compound, symmetry, case, theory, remark, result
gas-phase reaction SiCl2(NCMe) → SiCl2 + MeCN, -, NCMe: acetonitrile, a collision-limit estimate on r²SCAN-D4//PBE0-D3(BJ), not checked against measurements, log₁₀ of the upper-bound high-pressure-limit rate coefficient in s⁻¹ at 200 °C 11.5; log₁₀ of the upper-bound high-pressure-limit rate coefficient in s⁻¹ at 300 °C 12.5
elementary step CH3CHCH2* → CH3CHCH* + H* on the Si-terminated (011) surface of IrSi (axes b < a < c), -, -, r²SCAN+rVV10//rev-vdW-DF2, not checked against measurements, energy of reaction with all species adsorbed separately 0.04 eV
non-crystalline In-Ga oxide of metal composition In:Ga = 3:1, -, "O atom (bonded to 4 In; 2.14 Å from the defect) at interstitial H (charge -1; as H on metal; nearest metals Ga at 1.5 Å, In at 2.3 Å, In at 2.5 Å, In at 3.3 Å and Ga at 3.4 Å)", r²SCAN, such values missed their lab check; a learned potential made the glass; usually not the lowest form at this charge; includes a lasting rearrangement of the glass, ¹⁷O C_Q -2.58 MHz; EFG tensor asymmetry 0.65
SiMe3(NMe2) adsorbed on bare GaN(10-10), -, "not dissociated, surface concentration 1.01E14 cm-2", RPBE-D3//r²SCAN+rVV10, "not checked against measurements; at best metastable, as a reacted form is lower in r2SCAN+rVV10", adsorption energy (negative if bound) -1.54 eV
"Ir(111), with a quarter layer of O in fcc hollows (2×2)", -, "surface Ir atom (bonded to 9 Ir, and to I of the adsorbate; 1.3 Å below the adsorbate-free surface's top heavy atom; one of 3 alike) beside reacted HI (split into I (on Ir) and H (on O)), coverage 0.98 per nm²", PBEsol ΔSCF on r²SCAN+rVV10 geometries, "its lab check passed, but had no case like this; other products may be lower", "E_B(Ir 4f7/2) (E_F = 0, calibrated to one experimental line) 60.49 eV; ΔBE(Ir 4f7/2) vs. the substrate peak -0.32 eV"
low-density amorphous InGaZnO4 (4.75 g/cm³), -, "In atom (bonded to 4 O; 1.98 Å from the defect) at an O vacancy (charge +2; the missing O was bonded to 1 In and 2 Ga; nearest metals In at 2.0 Å, Ga at 2.7 Å, Ga at 3.0 Å, Ga at 3.2 Å and Ga at 3.7 Å)", LAK on r²SCAN geometries, "such values missed their lab check, which had only other elements; a learned potential made the glass; includes a lasting rearrangement of the glass", ¹¹⁵In quadrupolar coupling constant C_Q 277 MHz
gaseous InBr2, -, name: indium dibromide, ωB97M-V//ωB97X-D3(BJ), -, Br(4p) character of the attached electron's orbital at the anion's equilibrium geometry 43 %; In(5s) character of the attached electron's orbital at the anion's equilibrium geometry 40 %; In(5p) character of the attached electron's orbital at the anion's equilibrium geometry 13 %; RMS orbital radius of the additional electron in the relaxed negative ion 2.4 angstrom
gaseous GaH3(NMe3)⁻, -, "doublet, in loosely held pieces, anion of: trihydrido(trimethylamine)gallium", ωB97X-D3(BJ), the ion is at best metastable, shortest Ga–H interatomic distance 1.615 angstrom; gallium–nitrogen distance 4.888 angstrom
amorphous oxide with a metal composition of In:Ga:Zn = 2:1:2, -, "Zn atom (bonded to 4 O; 3.62 Å from the defect) at an O vacancy (charge 0; the missing O was bonded to 1 In and 3 Zn; nearest metals Zn at 1.5 Å, Zn at 1.6 Å, In at 2.0 Å, Zn at 3.1 Å and Ga at 3.6 Å)", r²SCAN, such values missed their lab check; a learned potential made the glass, nuclear quadrupole coupling constant C_Q of ⁶⁷Zn 20.4 MHz; EFG tensor asymmetry 0.15
quartz (silicon dioxide), "P3_221, #154", "interstitial copper (Cu_{i}), charge 0, spin 1/2, about C2 symmetry, nucleus: O with 2 Si at 1.61 to 1.62 Å, 3.01 Å from the atom with the most spin, mean of 2 alike", DD-PBE0 on HSE06 geometries, this charge is never the stable one, isotropic part of the ¹⁷O hyperfine tensor -4.81 MHz; A_dip(¹⁷O) (A∥ = A_iso + 2A_dip) -0.41 MHz; quadrupolar coupling constant χ of oxygen-17 -5.43 MHz; local spin population from Voronoi analysis 0.005 electrons
quartz-type germanium oxide, -, hydrogen substitutional on oxygen (H_{O}), r²SCAN with HSE06 band edges, this method missed its lab check on levels, "no-phonon line energy for hole trapping by the defect in charge state 0 4.26 eV; lattice reorganization energy λ (h⁺ capture, initial q = 0) 1.76 eV; ⟨ħω⟩ (h⁺ capture, initial q = 0) 47 meV; classical hole capture barrier (q = 0) 0.88 eV; PL FWHM (300 K, hole capture, initial charge 0) 0.80 eV"
amorphous oxide with a metal composition of In:Ga:Zn = 3:1:1, -, "O atom (bonded to 2 In, 1 Ga and 1 Zn; 3.84 Å from the defect) at an O vacancy holding one H (charge +1; as H on metal; the missing O was bonded to 2 In and 1 Zn; nearest metals In at 1.9 Å, In at 2.2 Å, Zn at 3.0 Å, Ga at 3.2 Å and In at 3.7 Å)", LAK on r²SCAN geometries, such values missed their lab check; a learned potential made the glass; includes a lasting rearrangement of the glass, ¹⁷O C_Q -3.61 MHz
O vacancy with added N near the amorphous Al2O3/amorphous InGaZnO4 interface, -, "depth in a-InGaZnO4 = 2.4 Å, relative to interface 1", TASK, one site in one model; the glass itself may hold the carrier; includes a wider rearrangement of the stack; the same calculation in HSE06 missed its lab check, thermodynamic charge-state transition energy (+1/-1) measured from the valence band top of amorphous InGaZnO4 0.69 eV
clean (111) facet of Cu, -, "reaction MoO2Cl2 → MoO2Cl* + Cl* at a full inhibitor layer of ethanol (bound by EtOH → C2H5O* + ½ H2; 4.7 per nm²), less one molecule per cell,, 1.48 nm² of surface per supercell", r²SCAN+rVV10, "the inhibitors move aside, over an unknown barrier", atoms-in-molecules (AIM) charge of the reacting Mo atom at the transition state 2.01 e; atoms-in-molecules (AIM) charge of the reacting Cl atom at the transition state -0.60 e
Al(CH3)3 adsorbed on the Ru(0001) surface precovered with 5.9 × 10^14 CH3/cm², -, slab area 1.02 × 10⁻¹⁴ cm² per cell, RPBE//rev-vdW-DF2, "the same calculation in rev-vdW-DF2 missed its lab check on clean surfaces; the layer rearranges into a higher form than its reference, and a lower one may exist", adsorption energy E_ads (negative = bound) 0.56 eV
a free-standing (101) film of 8 cation layers cut from polar orthorhombic (Pca21) HfO2, -, "polar axis c, with 2 × (OH⁻ added on the positive face and H⁺ added on the negative face) per 36 Å² cell", HSE06 on r²SCAN+rVV10 geometries, not checked against measurements; sensitive to the arrangement of H, "vacuum level of the positively polarized surface relative to the negatively polarized surface 0.00 eV; IE shift vs. bare film (from bulk E_v, avg. of both faces) -1.50 eV"
the aqueous equilibrium [La(H2O)9]³⁺ + C4H4O6²⁻ ⇌ [La(C4H4O6)(H2O)7]⁺ + 2 H2O, -, "ligand, in any protonation state: L-tartrate", PBE0-D3(BJ)/SMD//B3LYP-D4 with 12 explicit outer waters, the same calculation in ωB97M-V/SMD missed its lab check; the method's mean absolute error on like measurements is 2.2 log units, common logarithm of the equilibrium binding constant at 25 °C 5.5
reaction Rh(C2H4)2(Cp)* → Rh(cyclo[CCHCHCHCH])(C2H4)2* + H* on Rh(111) precovered with 1.3 (Cp) per nm², -, slab area 1.57 × 10⁻¹⁴ cm² per cell, r²SCAN+rVV10//rev-vdW-DF2, the same calculation in rev-vdW-DF2 missed its lab check on clean surfaces' barriers; the slab's lower magnetic state isn't used, "transition-state energy relative to the adsorbed reactant 0.51 eV; change in transition-state energy from the clean surface, with both energies relative to the gas 0.24 eV"
self-trapped holes (a peroxide at charge +2) in amorphous In-Ga-Zn oxide (In:Ga:Zn = 1:1:2), -, "on atoms within a few Å of an O site at the top of the valence band, originally bonded to Zn at 1.93 Å, In at 2.13 Å, Zn at 2.15 Å, In at 2.45 Å", HSE06 (relaxed in HSE06), "a learned potential made the glass; not checked against measurements, and a related check on crystals missed; one site in one model; includes a lasting rearrangement of the glass", U_eff -0.45 eV
pair of neutral Zr and Xe atoms in vacuum, -, "zero of energy at infinitely separated atoms, lowest electronic state obtained", scalar-relativistic MP2, not checked against measurements, potential energy of interaction with the atoms 0.35 Å apart 8394.1 eV; potential energy of interaction with the atoms 0.4 Å apart 5762.5 eV; potential energy of interaction with the atoms 0.45 Å apart 4139.6 eV; potential energy of interaction with the atoms 0.5 Å apart 3083.9 eV; potential energy of interaction with the atoms 0.6 Å apart 1786.5 eV; potential energy of interaction with the atoms 0.7 Å apart 1047.4 eV
amorphous SiOCN with 11% H (modelled as Si40O40N18C10H14), -, "one Ar atom, at one cell's bottleneck, in a ring of 9 Si, 6 N and 3 O atoms, centred 1.59 Å from the nearest atom of the undisturbed glass, closest contact Ar to H 2.31 Å, at the transition state", r²SCAN+rVV10, the glass is a bond-switching model, "guest harm. vib. freq. (highest, glass fixed) 230 1/cm; 2nd highest harmonic vibrational wavenumber of the guest in the rigid glass 160 1/cm"
the first transition state in the aqueous cleavage of the Si-N bond of Si(NH2)3-NHBH2 (a cluster model of SiBN) by acid hydrolysis with H3O⁺, -, "3 further explicit waters, etchant at 1 mol/L, associative path; at this point: Si-O forms", B3LYP-D4/C-PCM, -, d(Si–N) for the bond to the leaving group 1.731 angstrom; imaginary frequency magnitude 51 1/cm; Si-O distance (forming bond) 2.653 angstrom; angle of the bond being formed to the leaving-group bond 78 deg
TiSi2, Fddd, "Au migration by the vacancy mechanism, on Si's site, paired with a vacancy of Si, axes a < b < c", PBEsol on r²SCAN geometries, not checked against measurements, solute–vacancy binding energy (positive = attractive) 0.86 eV
YPd2Sn, "Fm-3m, #225", crystal structure from r2SCAN, HSE, the lattice has imaginary phonons at 295 K in one or more functionals, average Fermi velocity 7.05 ×10⁵ m/s